When tetragonal TaNbSi2As2 (P4mm) is calculated with r2SCAN, the density of states within about 0.2 eV of the Fermi energy is 0.215 states/eV per atom, the free-carrier plasma energy averaged over all directions is 2.281 eV, the in-plane Drude plasma frequency is 2.255 eV, the bare c-axis plasma frequency ω_p,c is 2.334 eV, the direction-averaged ρλ is 43.28 10⁻¹⁶ Ω m² and the ρλ perpendicular to the c-axis is 42.46 10⁻¹⁶ Ω m².
We ran r2SCAN on tetragonal tin selenide SnSe2 (I-42d) (at the lattice parameters of GeSe2) and found that its wavenumber of the lowest-lying optical phonon at the Brillouin zone centre (negative if imaginary) is 56.93 1/cm, its ⟨ε_∞⟩ is 7.373 and its zero-frequency electronic refractive index (directional average) is 2.715. Measurements on unstrained SnSe2 (P-3m1) find an electronic permittivity of 9.4 (along c, infrared reflectivity) and a refractive index of 3.26 (at 589 nm, middle principal value).
We ran rev-vdW-DF2 on ZrWSeTe3 (P3m1) and found that its density of states within about 0.2 eV of the Fermi energy is 0.284 states/eV per atom.
When monoclinic K4H2ClBr (P2/m) (under biaxial strain of +3% in the (001) plane, other dimensions fixed) is calculated with r2SCAN+D4, the calculated min. direct gap is 4.091 eV.
We ran HSE06+BSE on trigonal lutetium indium aluminum oxide LuInAl2O6 (P-3m1) and found that its refractive index at 589 nm including excitonic effects is 1.946.
We ran PBEsol on orthorhombic Ti-Zn-Pd compound Ti4ZnPd (Cmmm) (remark: without LO-TO splitting) and found that its top zone-centre optical mode is 305 1/cm.
We ran LDA on NaGaIn2I6 (R-3) and found that its hole effective mass (harmonic mean over directions) is 3.797 mₑ.
We ran SevenNet-0 (machine-learned potential) on monoclinic MgHg2Be2ZnS6 (Cm) and found that its polycrystalline shear modulus in the Voigt-Reuss-Hill approximation is 25.13 GPa, its modulus of elasticity (Hill average) is 66.36 GPa, its max. Γ phonon freq. (computed cell) is 538.5 1/cm, its formation energy referenced to the Cm phases of MgHg2Zn3S6 and MgHg2Be3S6 is 2.193 meV atom⁻¹, its Poisson's ratio ν_H in the Hill approximation is 0.320 and its v_L (polycrystal) is 4.484 km s⁻¹.